Within r2SCAN, In2GaN3 (space group No. 156) is found to have a volume of 14.2 Å³ per atom.
NbAu7 (space group No. 225) was studied in HSE06, where its volume equals 17.6 Å³ per atom.
Within PBEsol, VNbWRu3 (space group No. 99) (+1.6% biaxial strain in the (001) plane) is found to have a volume of 14.6 Å³ per atom.
PtAu4Mg4 (space group I4/mmm) was studied in EAM (force field) (remark: doubtful: it relaxed to a cell whose proportions differ from the given one's by over 8%), where its volume equals 18.3 Å³ per atom.